DFT results

r²SCAN+rVV10 predicts that cubic Ge4Re3Te3 in No. 229 has a mean atomic volume of 19.0 Å³ per atom.